Calculated properties

Crystal, Symmetry, System, Theory, net magnetization [μ_B/atom]
Ni2PdPtMn2, P4/mmm, under 2 GPa, LDA (VWN), 1.44
Co2O3, Ia-3, in the unit cell of Mn2O3, PBEsol, 0.60